DFT results

Within PBEsol, barium strontium lutetium oxide (Ba2SrLu4O9) [R3] is found to have an orientationally averaged effective hole mass (harmonic average) of 1.086 m₀, a GH of 56.84 GPa, an aggregate Young's modulus Y (VRH) of 147.8 GPa, a second-order elastic constant C11 of 213.5 GPa, a second-order elastic constant C12 of 95.06 GPa and a second-order elastic constant C13 of 64.73 GPa.
Na3TaSe2S2 [Fmm2] was studied in HSE06 (remark: doubtful), where its orientationally averaged effective hole mass (harmonic average) equals 1.709 m₀.
copper zinc zirconium selenide (Cu2ZnZrSe4) [I-4] was studied in r2SCAN (remark: doubtful), where its orientationally averaged effective hole mass (harmonic average) equals 0.736 m₀.
Within LDA, LiPbF3 [R3m] is found to have an orientationally averaged effective hole mass (harmonic average) of 1.154 m₀.